| Crystal | Case | Functional | Remark | Ir 4f7/2 binding energy (referenced to the Fermi level, calibrated to one measured line) [eV] | XPS chemical shift of Ir 4f7/2 from the substrate component [eV] |
|---|---|---|---|---|---|
| clean Ir(111) | surface Ir atom (bonded to H and 9 Ir, and to Si of the adsorbate; 0.1 Å above the adsorbate-free surface's top heavy atom; one of 2 alike) beside reacted SiH2(NEt2)2 (split into C8H20N2Si (on Ir) and 2 × H (on Ir)), surface coverage 0.63 nm⁻² | PBEsol ΔSCF on r²SCAN+rVV10 geometries | its lab check passed, but had no case like this; other products may be lower | 60.49 | -0.32 |